crystal	symmetry	case	method	work function [eV]
AlLa2Si	Amm2	(010) surface plane, thickness t = 6.7 Å	HSE06 hybrid DFT	3.19
Re4Si2Y	P42/mnm	(001) surface plane, thickness t = 8.2 Å	GGA-PBEsol	4.66
Ba2CuO4	I4/mmm	(001) surface plane, thickness t = 12.8 Å	GGA-PBEsol	3.30
Cu2MnNi	I4/mmm	(100) surface plane, thickness t = 5.3 Å	HSE06 hybrid DFT	4.03